Computed values

The (Ge_C–N_C) defect complex in diamond (C) (charge 0, spin 1/2, about Cs symmetry, nucleus: N with 2 C at 1.43 Å and 1 Ge at 1.73 Å, part of the defect, 2.02 Å from the atom with the most spin) was studied in hybrid DFT (HSE06), where its principal component of A(¹⁴N) with the smallest absolute value equals 99.4 MHz, its principal component of A(¹⁴N) with the second-largest magnitude equals 99.9 MHz, its largest-magnitude principal value of the ¹⁴N hyperfine tensor equals 130 MHz and its core-polarization correction to the ¹⁴N Fermi-contact hyperfine coupling equals -8.49 MHz.

Within r2SCAN ΔSCF on r2SCAN+rVV10 geometries, a C atom (bonded to 3 H and S) of intact adsorbed MeSO3H on hydroxylated (-111) face of monoclinic-phase ZrO2 bearing 4.5 bridging OH groups per square nanometer (areal coverage of 0.75 per square nanometer) (remark: not checked against measurements; at best metastable, as a reacted form is lower; a bond of the surface opens) is found to have a C 1s core-level shift relative to C bonded to 3 H and S in gas-phase MeSO3H of -1.66 eV, an initial-state part of the C 1s shift (relative to C bonded to 3 H and S in gaseous MeSO3H) of -0.57 eV and a final-state (screening) part of the C 1s shift (relative to C bonded to 3 H and S in gaseous MeSO3H) of -1.09 eV.

The band of the bend of OH bonded to B (mixed with the B-O stretch of OH bonded to B; one mode per cell) at the reacting site after the step B-O-H* + Hf(NMe2)4 → B-O-Hf(NMe2)3* + HNMe2 (earlier: BCl3 binds at O-H and loses Cl as HCl, then H2O replaces the grafted group's Cl with OH, releasing HCl (twice)) on (101)-oriented alpha-cristobalite SiO2 with 4.9 Q3 Si-OH surface sites per nm² (cell area 1.6 nm²) was studied in r2SCAN+rVV10 (remark: such values missed their lab check in r2SCAN+rVV10; the product may have lower forms), where its ω_harm equals 1057 cm^-1.

tetragonal-phase (P4mm) PbZr0.5Ti0.5O3(001) with SrO-terminated SrVO3(001) top and bottom contacts shorted together (17 cation planes thick, ending in (Zr,Ti)O2, ordered alloy, cubic perovskite SrVO3 strained to fit the film, abrupt single-domain model, at the interface that the polarization points toward) was studied in r2SCAN+rVV10 (remark: not checked against measurements), where its 2D density of Ti(film)···Sr(electrode) close contacts equals 12.6 per nm², its minimum distance between Ti in the film and Sr in the electrode equals 3.56 angstrom, its avg. contact length, film Ti to electrode Sr equals 3.56 angstrom, its 2D density of Zr(film)···Sr(electrode) close contacts equals 12.6 per nm², its minimum distance between Zr in the film and Sr in the electrode equals 3.61 angstrom and its avg. contact length, film Zr to electrode Sr equals 3.61 angstrom.

Within rev-vdW-DF2, CH3CCH adsorbed on Si/Ti-terminated Ti5Si3(0001) (remark: this method missed its lab check on binding energies; the program warned about an electronic state) is found to have a harmonic-oscillator adsorption free energy at 10 Pa, 200 °C of -2.95 eV, a harmonic-oscillator adsorption free energy at 10 Pa, 300 °C of -2.67 eV and a harmonic-oscillator adsorption free energy at 10 Pa, 400 °C of -2.39 eV.

the reaction Rh(MeCp)* → Rh(cyclo[C(CH2)CHCHCHCH])* + H* on Rh(211) precovered with 5.6 O per nm² (surface cell area 1.07 nm²) was studied in r2SCAN+rVV10//rev-vdW-DF2 (remark: this method puts whole depositions too far uphill; the search may have missed a lower arrangement of the layer; the slab's lower magnetic state isn't used), where its energy of reaction with all species adsorbed separately equals -0.23 eV.

Within r2SCAN on HSE06 geometries, Sc on Si's site next to interstitial F in 4H-SiC (P63mc) (4H polytype, charge +1, spin 1/2, on the quasi-cubic site of Si, about Cs symmetry, nucleus: Sc with 1 F at 1.88 Å, 4 C at 2.06 to 2.20 Å and 3 Si at 2.60 Å, part of the defect, 2.17 Å from the atom with the most spin) (remark: transition-metal guests' couplings missed their lab check) is found to have an isotropic ⁴⁵Sc hyperfine coupling constant A_iso of 36.8 MHz and an anisotropic hyperfine constant b of ⁴⁵Sc (A∥ = a + 2b) of 27.8 MHz.

Within DFT (PBEsol), a single Ag atom adsorbed at the B step edge (triangular microfacet) of Au(111) (remark: the same calculation in r2SCAN+rVV10 missed its lab check on metal adatoms) is found to have an Ead at the lower side of the step edge (isolated-atom reference, negative = stable) of -3.015 eV.

Within LAK on r2SCAN geometries, an In atom (bonded to 6 O; to 5 O without the defect; 2.64 Å from the defect) at interstitial H (charge -1; as a hydroxyl; nearest metals Ga at 2.6 Å, In at 2.6 Å, In at 2.6 Å, Ga at 3.1 Å and In at 3.2 Å) in amorphous In-Ga mixed oxide with a molar In-to-Ga ratio of 1:1 (remark: such values missed their lab check, which had only other elements; a learned potential made the glass; it may ionize in a larger cell; metals trap two of the electrons, and in HSE06 such forms are almost never as stable as charge +1; includes a lasting rearrangement of the glass) is found to have a ¹¹⁵In quadrupolar coupling constant C_Q of 120 MHz.

Within r2SCAN ΔSCF on r2SCAN+rVV10 geometries, a surface Si atom (bonded to 3 N, and to N of the adsorbate; 0.2 Å below the adsorbate-free surface's top heavy atom; one of 3 alike) beside intact adsorbed Zr(NMe2)4 on bare β-Si3N4(0001) (coverage 0.67 per nm²) (remark: its lab check passed, but had no case like this; the surface is metastable, as it has a lower form; partly dissociated, with a bond stretched by over 18%) is found to have a Si 2p3/2 core-level binding energy (CLBE, from the surface's pre-adsorption vacuum level, aligned to one measured peak) of 107.06 eV, a Si 2p3/2 relative binding energy (substrate line set to zero) of 0.25 eV, a ΔBE_initial(Si 2p3/2) vs. substrate peak of 0.31 eV and a final-state component of the Si 2p3/2 CLS (referenced to the substrate line) of -0.06 eV.

Within hybrid DFT (HSE06), the Zr_La defect in hexagonal La2O3 (charge 0, spin 1/2, about Cs symmetry, nucleus: La with 7 O at 2.36 to 2.69 Å, 4.02 Å from the atom with the most spin, mean of 2 alike) (remark: hardly checked against measurements for such a metal; this charge is never the stable one; the isotropic part lacks core polarization) is found to have a ¹³⁹La isotropic hyperfine coupling constant of 12.9 MHz and a lanthanum-139 axial hyperfine parameter b (with A∥ = a + 2b) of 0.62 MHz.

one extra Be atom in porous carbon-doped silicon oxide (SiCOH) with two methyl groups for each three Si (0 charge state, average over supercells) was studied in DFT (r2SCAN) (remark: the glass is a bond-switching model; a saddle is unconfirmed), where its QTAIM charge of Be at the transition state of migration equals 1.72 e, its total magnetisation at the diffusion saddle point equals 0.0 Bohr magnetons, its distance from Be to its nearest atom at the transition state of migration equals 1.38 angstrom and its transition-state strain energy of the glass matrix for migration equals 7.92 eV.

An O atom (bonded to 1 In and 3 Zn; 2.28 Å from the defect) at interstitial H (charge +1; as a hydroxyl; nearest metals Zn at 2.4 Å, Zn at 2.4 Å, Zn at 2.5 Å, Zn at 2.8 Å and Zn at 2.8 Å) in amorphous In-Zn mixed oxide with a molar In-to-Zn ratio of 1:5 was studied in DFT (r2SCAN) (remark: not checked against measurements; a learned potential made the glass; without the cell's charged background, about 0.2 eV higher per unit of positive charge; with the core hole its sign may differ), where its ΔEB(O 1s, initial state) with respect to the pristine-film O average equals -0.26 eV and its change in the atom's initial-state O 1s binding energy on introducing the defect equals 0.16 eV.

A Zn atom (bonded to 4 O; 2.72 Å from the defect) at an O vacancy holding two H (charge +2; as one H on metal and a hydroxyl; the missing O was bonded to 1 In, 1 Ga and 1 Zn; nearest metals Ga at 1.7 Å, In at 2.3 Å, Zn at 2.4 Å, In at 3.3 Å and Zn at 3.4 Å) in amorphous oxide with a metal composition of In:Ga:Zn = 2:1:2 was studied in DFT (r2SCAN) (remark: not checked against measurements; a learned potential made the glass; without the cell's charged background, about 0.2 eV higher per unit of positive charge; with the core hole its sign may differ), where its ΔEB(Zn 1s, initial state) with respect to the pristine-film Zn average equals 0.03 eV and its change in the atom's initial-state Zn 1s binding energy on introducing the defect equals -0.19 eV.

polar orthorhombic (Pca21) ZrO2 with Mg on 6.25% of the cation sites and W on 6.25% of the cation sites (stress-free, one quasi-random Zr28Mg2W2O64 cell) was studied in r2SCAN+rVV10, where its direction-averaged clamped-strain static permittivity equals 26.0, its static k value along the long a-axis at fixed strain equals 21.6, its εb at fixed strain (static) equals 27.6 and its ε33^S (static, polar axis c) equals 28.8.

Within ωB97M-V//ωB97X-D3(BJ), gaseous MnCp(CO)2(NH3)⁻ (doublet, in loosely held pieces, anion of: amminedicarbonyl(cyclopentadienyl)manganese) (remark: the quartet is spin-contaminated, so the true gap may differ much) is found to have an electronic energy of the quartet relative to the doublet of 0.70 eV.

The band of the wag of H bonded to Mo and Si (one mode per cell) at the reacting site after the step SiH3* → SiH2* + H* (earlier: SiH4 dissociates at its bond to H) on clean Mo(110) (cell area 1.1 nm²) was studied in rev-vdW-DF2 (remark: not checked against measurements; the product may have lower forms), where its infrared intensity I⊥ (per cell, field perpendicular to the surface plane) equals 0.0 km/mol.

Within r2SCAN+rVV10 on r2SCAN geometries, interstitially incorporated Ru in amorphous WO3 (for q = 0, averaged over cells with only the lowest-energy site of each counted) (remark: not checked against measurements; a learned potential made the glass; charge or spin leaves the guest in some cells; the glass settled further in some cells) is found to have a heat of solution relative to bulk Ru of 1.76 eV and a dissolution energy with respect to a free Ru atom of -4.91 eV.

gaseous InMe2(OSiMe3) (name: dimethyl(trimethylsiloxo)indium) was studied in binary-encounter-Bethe (BEB) theory on Hartree-Fock orbitals with an ωB97M-V threshold (remark: not checked against measurements), where its ionization rate constant Kiz for Maxwellian electrons at Te = 2 eV equals 5.6e-16 m³/s and its ionization rate constant Kiz for Maxwellian electrons at Te = 3 eV equals 4.5e-15 m³/s.

Within DFT (r2SCAN), the (Zr_In–V_In) defect complex in bixbyite In2O3 (lowest-energy configuration for each charge state) (remark: not checked against measurements) is found to have a lowest eigenvalue of the elastic dipole tensor in charge state -2, with the Fermi level at the VBM (positive for lattice expansion) of 2.6 eV, an intermediate principal value of the elastic dipole tensor (positive = expansive) for charge state -2, Fermi level at the VBM of 3.6 eV and a maximum eigenvalue of the elastic dipole tensor Pij for q = -2 and EF = E_VBM (positive = expansive) of 8.7 eV.

An ordered monolayer of the carboxylic acid C7H5F9O2 (R-COOH → RCOO* + ½ H2, R = 1H,1H,2H,2H-perfluorohexyl) on unfunctionalized RuAl(110) (3.19 molecules/nm², 2 per cell) was studied in rev-vdW-DF2 (remark: r2SCAN+rVV10's magnetism here may be an artefact), where its number of gauche defects in the chains equals 0 per cell, its average number of bonds between adsorbate and surface, Nb equals 2 per molecule and its avg. bond length, adsorbate O to substrate Ru equals 2.11 angstrom.

H-decorated O vacancy near the interface of amorphous ZrO2 on amorphous Al2O3 (0.1 Å into the a-Al2O3 from interface 1) was studied in hybrid DFT (HSE06) (remark: one site in one model; this method missed its lab check), where its isotropic 91Zr hyperfine parameter at the most spin-polarized atom in charge state 0 equals -42.1 MHz.

diffusion of the pair of substitutional P and a vacancy on Si sites along the (211) twin boundary in C11b WSi2 was studied in DFT (r2SCAN) (remark: not checked against measurements), where its barrier height for diffusive migration along [1-20] equals 1.36 eV, its barrier height for diffusive migration along [21-5] equals 1.43 eV and its minimum migration barrier over directions, relative to the bulk value equals 0.39 eV.

An In atom (with a share of the trapped electrons; neighbours O at 2.20, 2.20, 2.25 and 2.30 Å; nearest metal Zn at 2.60 Å; 1.84 Å from the defect) at an O vacancy (charge 0; the missing O was bonded to 1 In and 2 Zn; nearest metals Zn at 1.7 Å, In at 1.8 Å, Zn at 2.4 Å, In at 3.5 Å and In at 3.5 Å) in amorphous In-Zn mixed oxide with a molar In-to-Zn ratio of 2:1 was studied in r2SCAN ΔSCF (remark: not checked against measurements; a learned potential made the glass; includes a lasting rearrangement of the glass), where its In 3d BE shift vs. mean In BE of the defect-free film equals -0.20 eV.

Within LC-ωPBE-D3(BJ)/SMD//B3LYP-D4, the aqueous cleavage of the Mo-O bond of MoO2(OH)-OMoO2OH (a cluster model of MoO3) by F⁻ (4 further explicit waters, etchant at 1 mol/L, a path on which the metal first binds the new group) (remark: this method missed its lab check; includes the metal's uptake of water; the metal may hold too few waters; forms with a further bridge, which can be much lower, were left out) is found to have a ΔGRC relative to isolated reactants (T = 25 °C) of -25.2 kJ mol⁻¹, a Gibbs free energy difference ΔG at 25 °C of transition state 1 (Mo-F formation accompanied by H transfer) with respect to the sum of the isolated reactants of -16.9 kJ mol⁻¹, a ΔG(INT) relative to isolated reactants (bond unbroken, new metal-bound group other than H₂O, T = 25 °C) of -48.9 kJ mol⁻¹, a ΔG_TS2 (Mo-O breaking + H transfer, T = 25 °C, relative to the free reactants) of -8.9 kJ mol⁻¹ and a ΔG of the product complex vs. separated reactants (25 °C) of -30.3 kJ mol⁻¹.

K diffusion via vacancies in NbAl3 (I4/mmm) (Al-site substitutional–vacancy pair, vacancy also on the Al site) was studied in RPBE on r2SCAN geometries (remark: not checked against measurements; an upper bound; activation energies built on it missed their lab check), where its Em in the (001) plane equals 1.74 eV, its upper-bound activation energy for migration in three dimensions equals 2.30 eV and its highest transition-state energy among the impurity hops, referenced to the ground-state impurity–vacancy complex equals 1.03 eV.

Within HSE06 ΔSCF on r2SCAN geometries, an O atom (of a hydroxyl; neighbours Zn at 1.95 Å (which has 4 O), Zn at 2.02 Å (4 O), Zn at 2.30 Å (5 O); H at 0.974 Å; 0.97 Å from the defect) at interstitial H (charge -1; as a hydroxyl; nearest metals Zn at 2.6 Å, Zn at 2.6 Å, Zn at 2.6 Å, Ga at 2.7 Å and Zn at 2.7 Å) in amorphous oxide with a metal composition of In:Ga:Zn = 1:3:6 (remark: a learned potential made the glass; metals trap two of the electrons, and in HSE06 such forms are almost never as stable as charge +1; includes a lasting rearrangement of the glass; without the cell's charged background, about 0.2 eV higher per unit of positive charge) is found to have an O 1s BE shift vs. mean O BE of the defect-free film of 0.81 eV.

Within ωB97M-V/SMD//B3LYP-D4, the intermediate species in Si–O bond rupture via H3PO4 attack on Si(OH)3-OSi(OH)3 (a molecular model of SiO2) in aqueous medium (no further explicit waters, etchant at 1 mol/L, associative path; at this point: adduct) is found to have a Si-O WBO (bond to leaving group) of 0.28, a net atomic charge of the silicon centre from intrinsic atomic orbitals of 1.91 e and a leaving O atom charge (IAO) of -0.83 e.

Within PBEsol on r2SCAN geometries, the Sn_i defect in TaB2 (P6/mmm) (remark: not checked against measurements; it pushes an atom of B off its site) is found to have a heat of solution of Sn from bulk tin of 13.51 eV.

Within HSE06 on r2SCAN+rVV10 geometries, Zn-Si co-doped wurtzite Al0.67Sc0.33N with 4.17% Zn and 4.17% Si on the cation sites (0 GPa, one Al28Sc16Si2Zn2N48 quasirandom supercell, lowest of the unconstrained ferroelectric switching paths found, 48 formula units) (remark: not checked against measurements) is found to have a switching barrier Eb of 64.8 meV per formula unit.

Within rev-vdW-DF2, the reaction SiH3N(CH3)2* → SiH2N(CH3)2* + H* on Si-terminated CoSi2(111) precovered with 1.3 iPr-amd per nm² (1.49 nm² cell, iPr-amd: N,N'-diisopropylacetamidinate) (remark: this method missed its lab check on clean surfaces' barriers; any barrier to entering the layer is left out) is found to have an Ea,app (from the gas-phase reactant) of 0.21 eV.

Within LAK on r2SCAN geometries, an O atom (neighbours Ga at 1.91 Å (which has 3 O), Zn at 1.92 Å (3 O), Zn at 2.04 Å (4 O), Zn at 2.33 Å (5 O); 3.12 Å from the defect) at an O vacancy holding one H (charge 0; as H on metal; the missing O was bonded to 1 Ga and 2 Zn; nearest metals Ga at 1.8 Å, Zn at 1.9 Å, Zn at 1.9 Å, Zn at 3.2 Å and Zn at 3.3 Å) in amorphous Ga-Zn mixed oxide with a molar Ga-to-Zn ratio of 1:5 (remark: a learned potential made the glass; it may ionize in a larger cell; this form is never the stable one in HSE06) is found to have a s-orbital spin population in the atom's PAW sphere of 0.010 electrons and a p-orbital spin population in the atom's PAW sphere of 0.063 electrons.